DFT results

r2SCAN+U gives rhombohedral CaCrTi(PO$_4$)$_3$ (#161) an electron density-of-states effective mass of 13 m_0, a N$_C$ (300 K) of 1.1e+21 per cm³, a ΔE to next CB (same spin) of 0.00 eV, a hole density-of-states effective mass of 26 m_0, an effective density of states for holes at T = 300 K of 3.3e+21 per cm³ and an E(VB) − E(VB−1) in the spin channel of the valence-band maximum of 0.00 eV.
r2SCAN meta-GGA predicts that monoclinic Sc$_8$PdCu$_2$ (#12) has a net spin moment of 0.00 μB/atom.
r2SCAN meta-GGA predicts that tetragonal VRhIr$_6$ (#123) has a volume-normalised absorption cross-section of a small spherical particle in water over 400–700 nm of 6.8 μm²/μm³ and a volume-normalised absorption cross-section of a small spherical particle in water over 700–1350 nm of 2.3 μm²/μm³.
r2SCAN+rVV10 gives PrTe2Se (Cmcm) a bulk modulus of 48 GPa.